Computed values

formula  space group  method  remark  result
tetragonal W2Ca3P6  I4/mmm  AM05  -  DOS near EF (about ±0.4 eV) 0.510 states/eV per atom
orthorhombic Al2In2P3Sb  Pmm2  EV93  doubtful  orientationally averaged electronic relative permittivity εr,∞ 9.419; directionally averaged long-wavelength refractive index 3.069
InGa2PAs2  I-4m2  PBEsol  doubtful  lattice thermal conductivity κL along c at 300 K 14.20 W/m-K
cubic ZnBa2SbO6  Fm-3m  vdW-DF2  -  bulk modulus B 101 GPa